Computed values

Crystal  Space group  System  measured  Method  Remark  Specific surface energy [J m⁻²]
FLaSe  #194  (10-13) slab  -  r²SCAN  -  0.76
ordered Mg0.8Hg0.2S  #160  (11-20) slab  -  r²SCAN  -  0.57
Nb13Pd3  #38  (122) slab  -  r²SCAN  -  2.35
gamma-P3N5  Imm2  (001) surface  -  r²SCAN  may be polar  1.82
ordered Ba0.5Ca0.5Te2  #125  (112) slab  -  r²SCAN  -  0.38
PbSe3  P21/m  (100) surface  -  r2SCAN+rVV10  -  0.22
ZrW4O12  I4/mmm  (100) surface  -  r2SCAN+rVV10  -  1.22
F6HgNa3  #146  (11-26) slab  -  r2SCAN+rVV10  -  0.43
Sm(OH)3  P63/m  (21-30) surface  -  r2SCAN+rVV10  -  0.64
La2S5Sb  #2  (001) slab  -  r²SCAN  -  0.10
CaO  Pm-3m  (211) surface  CaO (Fm-3m): mean surface energy 1.31 J/m² (296 K, total surface energy, heat of solution)  r2SCAN+rVV10  perhaps lowered by a distortion  0.81
double perovskite Ca2NiO6W  -  (11-3) slab  -  r2SCAN+U  -  1.26